Crystal & Space group & Case & experimental value & Theory & Remark & Result \\
\hline
Cu₃Co & No. 15 & - & - & DFT (r2SCAN) & doubtful: it includes the strain energy of another functional's geometry & heat of formation 0.1 eV atom⁻¹ \\
alpha-quartz SiO₂(0001) surface & - & 7.3-Å-thick slab & SiO2 (amorphous): electron affinity 0.9 eV (298 K) & DFT (PBEsol) & - & EA 4.9 eV \\
Bi₂GaScO₆ & No. 146 & - & - & DFT (PBE) & - & average volume per atom 13 Å³/atom \\
GaTlSSe & No. 156 & - & - & PBE+D3(BJ) & - & K0 29 GPa \\
MoTiSe₂Te₂ & No. 187 & substitutional As impurity at the Se site, ε_biaxial = -0.8%, strain plane (0001) in the ordered-cell basis, doping level 1/8 & - & PBE+D3(BJ) & doubtful: the average over energy may be far from the value at the Fermi level itself, and can even change the other way & density of states within about 0.4 eV of the Fermi energy 0.624 states/eV per atom \\
InCuAuLi & No. 216 & - & - & PBE+D3 & doubtful: it includes the strain energy of another functional's geometry & heat of formation -0.4 eV atom⁻¹ \\
WSSe & No. 8 & ultrathin sheet, 1-layer & - & PBE+D3(BJ) & - & cleavage energy 0.6 J/m² \\
ordered Sn₀.₅Ge₁.₅SiN₄ & No. 6 & neutral missing N atom (site 8 of 8), 28-site supercell, all Δμ = 0 relative to the elemental phases & - & DFT (LDA) & doubtful: it includes the strain energy of another functional's geometry & energy of formation 4.8 eV \\